Simulation summary

- tetragonal WSi₂ (tungsten disilicide) in I4/mmm, antisite mixing between the sublattices, LRO parameter 0.76, ordered = 1, random = 0: DFT-PBEsol density of states at the Fermi level 0.30 states/(eV atom), ΔE per atom with respect to the ideal crystal 0.286 eV/atom
- gas-phase reaction GeCl4 + H2S → GeCl3(SH) + HCl: transition-state theory on PBE0-D3(BJ) (remark: not checked against measurements; the barrier from the reactants' complex may be much higher) log10 of the pseudo-first-order rate constant in s⁻¹ at 100 Pa of co-reactant and 200 °C -9.2, log10 of the pseudo-first-order rate constant in s⁻¹ at 100 Pa of co-reactant and 300 °C -7.1, log10 of the pseudo-first-order rate constant in s⁻¹ at 100 Pa of co-reactant and 400 °C -5.5
- amorphous In2O3, In atom (bonded to 5 O; 3.99 Å from the defect) at an O vacancy holding one H (charge +1; as H on metal; the missing O was bonded to 3 In; nearest metals In at 1.9 Å, In at 2.0 Å, In at 2.9 Å, In at 3.6 Å and In at 3.7 Å): HSE06 on r2SCAN geometries (remark: such values missed their lab check, which had only other elements; a learned potential made the glass) ¹¹⁵In quadrupole coupling C_Q (eQV_zz/h) 246 MHz
- atomic H adsorbed on bare θ-TaN(0001), ending in Ta, coverage 1.12 per nm²: r2SCAN+rVV10 (remark: this method missed its lab check; the surface is metastable, as it has a lower form) adsorption energy E_ads (negative = exothermic) -3.80 eV, adsorption energy per half H₂ molecule consumed, free H₂ as reference -1.47 eV
- Ru(cyclo[CCHCHCHCHCH])(chd) adsorbed on Ru(10-15), chd: 1,3-cyclohexadiene: rev-vdW-DF2 shortest bond between an Ru atom of the adsorbate and an Ru atom of the surface 2.54 Å, shortest C–Ru bond length between adsorbate and surface 2.13 Å, longest C–C bond in the adsorbed species 1.53 Å, maximum Ru–C bond distance in the adsorbate 2.47 Å, intra-adsorbate Ru–H bond length 1.98 Å, intra-adsorbate C–H bond length 1.16 Å
- calcium- and titanium-codoped wurtzite AlN, with 8.33% and 8.33% of cation sites occupied, respectively, (0001) monodomain film, in-plane biaxial strain -1%, a single quasi-random Al₄₀Ca₄Ti₄N₄₈ configuration: DFT-r2SCAN (remark: the same calculation in r2SCAN+rVV10 missed its lab check) d33,f along the film normal 4.37 pm/V
- gas-phase reaction Hf(NMe2)3(NEtMe) → Hf(NMe2)3 + NEtMe: PBE0-D3(BJ) (remark: not checked against measurements) ΔH_diss(298 K) of the bond 375.3 kJ mol⁻¹, reaction entropy at a temperature of 298 K and a pressure of 1 bar 195 J/(mol K)
- gaseous SiBr(OMe)2⁻, singlet, anion of: bromodimethoxosilicon: ωB97X-D3(BJ) internuclear separation R(Si–Br) 2.551 Å, smallest silicon–oxygen internuclear separation (central atom to ligand) 1.686 Å, maximum Si–O distance (central atom to ligand) 1.713 Å, smallest angle subtended at silicon by its bromine and oxygen neighbours 94 degrees, widest angle at silicon between Si–Br and Si–O bonds 98 degrees, θ_O-Si-O 98 degrees
- HF-covered Si(111):H (one H atop each top-layer Si atom, 3.5 adsorbed HF per nm²), removal of one surface atom as SiF3(g), 1.15 nm^2 surface supercell: r2SCAN+rVV10 (remark: not checked against measurements; a rebuilt layer, which a real surface needn't reach; an upper bound) ΔE_rem (minimum over sites found, any ligands supplied by the surface) 3.28 eV
- gas-phase dissociative electron attachment e⁻ + SiCl2(NCMe) → SiCl(NCMe)⁻ + Cl, NCMe: acetonitrile: r2SCAN-D4//ωB97X-D3(BJ) (remark: not checked against measurements) thermochemical threshold at 0 K 2.41 eV
- β-Si₃N₄(0001) surface with OH and NH densities of 6.0 and 6.0 nm⁻², respectively, MoF6 adsorbed, 10 Pa gas pressure, 1.50 nm² cell: transition-state theory on HSE06-D3(BJ)//r2SCAN+rVV10 (remark: not checked against measurements; includes a surface proton's move; the slab has a lower form) log10(θ) at adsorption-desorption equilibrium for the intact molecule, 250 °C, reactions ignored -8.3
- amorphous SiOₓ with x = 1.5 (modelled as Si44O66), reaction Si-Si + H2O → Si-OH + H-Si of one molecule with one Si-Si bond, at one 2.42 Å bond picked for a low transition state and for a low product, with the attacked Si bonded to 2 O and 2 Si, and the leaving Si to 2 O and 2 Si at angles of 102°, 111° and 117° to the bond: transition-state theory on r2SCAN+rVV10 (remark: not checked against measurements; the glass is a bond-switching model; no tunnelling or back reaction) log10 of the frequency factor in s⁻¹ at 900 °C, zero-point term included 13.1